Computed values

[r2SCAN+SOC] Rh3ScSi7 (space group No. 167), Pb_Si defect (9-fold site), 1 of 28 replaced (remark: doubtful: it includes the strain energy of another functional's geometry): energy of substitution = 2.6 eV
[rVV10] TiMo3STe7 (space group Pm), Br substituting for Te (site 1 of 7), 1 in 14: energy of substitution = -0.3 eV
[r2SCAN] SrScPd2Al (space group I-4m2), Ga substituting for Al, 1 in 5: energy of substitution = 0.0 eV
[LAK] MgBeSi2P4 (space group I-4), Sn substituting for Si (site 2 of 2), 1 in 10 (remark: doubtful: it includes the strain energy of another functional's geometry): energy of substitution = 0.5 eV
[HSE06] PtMg11Sr (space group No. 12), La_Sr defect, 1 of 4 replaced: energy of substitution = -0.6 eV
[r2SCAN] Pd6ScSb (space group No. 123), Ge_Sb defect, 1 of 4 replaced: energy of substitution = 0.3 eV
[r2SCAN+D3(BJ)] Hg2Cd5Te7 (space group No. 8), Se_Te defect (site 3 of 7), 1 of 21 replaced (remark: doubtful: it includes the strain energy of another functional's geometry): energy of substitution = -0.3 eV
[r2SCAN+rVV10] Ti5HfC2N4 (space group No. 25), Mn_Ti defect (site 5 of 5), 1 of 20 replaced (remark: doubtful: it includes the strain energy of another functional's geometry): energy of substitution = 2.6 eV
[PBEsol] Nb3Sr2KO9 (space group No. 164), Ba_Sr defect, 1 of 4 replaced: energy of substitution = -0.1 eV
[HSE06] Pt6LaGe3Si (space group No. 187), Ni_Pt defect (11-fold site), 1 of 18 replaced: energy of substitution = 0.6 eV
[MACE-MPA-0 (machine-learned potential)] MnSc2S4 (space group No. 12), Cl_S defect (4-fold site), 1 of 16 replaced: energy of substitution = -0.5 eV
[HSE06] MgPtSn (space group P-62m), Ni substituting for Pt (next to 3 Mg and 6 Sn), 1 in 9: energy of substitution = 1.0 eV
[AM05] ZnSr4 (space group No. 139), Ga_Zn defect, 1 of 5 replaced: energy of substitution = -1.1 eV
[PBEsol] GaZn3Ca (space group No. 107), In_Ga defect, 1 of 5 replaced: energy of substitution = 0.4 eV
[vdW-DF-C09] La2PbSnO6 (space group R3), N substituting for O (3-fold site), 1 in 24 (remark: doubtful: it includes the strain energy of another functional's geometry): energy of substitution = 4.3 eV
[HSE06] L12 Rh3V, Bi_Rh defect, 1 of 24 replaced: energy of substitution = 1.4 eV
[r2SCAN] ordered In0.625Ga0.375As (space group No. 146), Si_Ga defect, 1 of 6 replaced: energy of substitution = 1.2 eV
[r2SCAN+rVV10] VMo3Se3Te5 (space group No. 156), Cr_Mo defect (site 2 of 3), 1 of 9 replaced (remark: doubtful): energy of substitution = 0.7 eV
[r2SCAN] PdIr2Y3 (space group No. 12), Pt_Pd defect, 1 of 4 replaced: energy of substitution = -0.7 eV
[LDA] La2GeI2, Se_I defect in a sheet, 1 of 14 replaced (remark: doubtful: it includes the strain energy of another functional's geometry): energy of substitution = 1.0 eV
[SG4] In5GaN4As2 (space group P1), Sn substituting for As (next to 1 Ga and 3 In), 1 in 4 (remark: doubtful: it includes the strain energy of another functional's geometry): energy of substitution = 1.3 eV
[LDA] In2Ru2LaB (space group No. 123), P_B defect, 1 of 4 replaced (remark: doubtful: it includes the strain energy of another functional's geometry): energy of substitution = -0.8 eV
[GAM] rock salt HfC (space group No. 225), F_C defect, 1 of 16 replaced (remark: doubtful): energy of substitution = -3.6 eV
[PBEsol] perovskite LuLaO3, Hf_Lu defect, 1 of 8 replaced (remark: doubtful: two programs disagree under PBEsol): energy of substitution = 1.6 eV
[SCAN] NbKO3 (space group No. 227), Cs_K defect, 1 of 8 replaced (remark: doubtful: it includes the strain energy of another functional's geometry): energy of substitution = 0.4 eV
[r2SCAN+rVV10] TaB2 (space group No. 164), Ga_Ta defect, 1 of 18 replaced: energy of substitution = 4.1 eV
[HSE06] TaNb2VN4 (space group P-6m2), Ti substituting for V, 1 in 4 (remark: doubtful: it includes the strain energy of another functional's geometry): energy of substitution = -0.8 eV
[r2SCAN] thortveitite-type Ca2As2O7, Ge_As defect, 1 of 6 replaced (remark: doubtful: two programs disagree under PBEsol): energy of substitution = 1.2 eV
[HSE06] Nb5Si4 (space group No. 193), As_Si defect (8-fold site), 1 of 16 replaced: energy of substitution = 0.6 eV
[r2SCAN+rVV10] PtSnS2Te2 (space group No. 156), As_S defect (site 1 of 2), 1 of 8 replaced: energy of substitution = 1.0 eV
[PBEsol] Al2Au4Mn (space group No. 139), Cu_Mn defect, 1 of 4 replaced: energy of substitution = -0.1 eV
[r2SCAN] CdAs2 (space group No. 98), Cr_Cd defect, 1 of 16 replaced: energy of substitution = 0.8 eV